Simulation summary

rhombohedral BaAuZn2 (R-3m)
functional: r2SCAN
ρ: 7.707 g/cm³
avg. NN distance r_NN: 2.809 Å
a: 4.484 Å
c: 17.27 Å
avg. NN distance at the Au site (6 neighbors): 2.630 Å

tetragonal AgHg2BS4 (I-4)
functional: HSE06
effective mass of electrons: 0.15 m_0

La3ScS4 (Pm-3m)
functional: r2SCAN
mean atomic volume: 24.0 Å³/atom

rhombohedral In3AlAs4 (R3m)
functional: HSE06
remark: without LO-TO splitting
ω_max(Γ): 361 cm⁻¹

trigonal Sn2SiS2Se4 (P3m1), under 2 GPa
functional: r²SCAN+D3(BJ)
remark: without LO-TO splitting
ω_max(Γ): 460 cm⁻¹

tetragonal TaNb2Mo5 (I4/mmm)
functional: PBEsol
second-order elastic constant C33: 440.9 GPa
second-order elastic constant C44: 85.44 GPa
VRH Poisson's ratio: 0.315
polycrystalline P-wave velocity: 5.948 km s⁻¹
transverse elastic wave velocity in the polycrystal: 3.094 km s⁻¹
Debye temperature from elastic constants: 408.6 K

orthorhombic MgTiAg4 (Cmmm)
functional: r2SCAN
lowest optical-branch frequency at the BZ center (negative for an imaginary mode): 26.58 cm⁻¹

BaAgAl2 (R-3m)
functional: LDA
near-Fermi-level density of states (DOS, window half-width ≈ 0.2 eV): 0.818 states/eV per atom
average Fermi velocity: 4.107 10⁵ m/s